Computed values

Ce3Ag4Sn4 (Immm), (121) surface
functional: r2SCAN meta-GGA
remark: on (121), N next to Ce, H to Ce and Sn
barrier to splitting adsorbed NH3 in r2SCAN: 1.22 eV
barrier to splitting gaseous NH3 in r2SCAN: 0.17 eV
energy of NH3's fragments side by side in r2SCAN: -0.21 eV
transition-state energy for splitting NH3 in r2SCAN: 0.168 eV